{"compound": "α-quartz silicon(IV) oxide", "space_group": "P3221", "system": "substitutional carbon impurity at the silicon site adjacent to the hydrogen interstitial, charge 0, spin 1/2, about C1 symmetry, nucleus: O with 1 C at 1.33 Å and 1 Si at 1.60 Å, 1.33 Å from the atom with the most spin", "method": "HSE06 hybrid DFT", "remark": "this charge is never the stable one", "¹⁷O A-tensor eigenvalue of smallest magnitude [MHz]": -42.4, "intermediate-magnitude principal value of the ¹⁷O hyperfine tensor [MHz]": -43.3, "largest-magnitude principal value of the ¹⁷O hyperfine tensor [MHz]": -88.9, "core-polarization contribution to the ¹⁷O isotropic hyperfine coupling constant [MHz]": 10.3}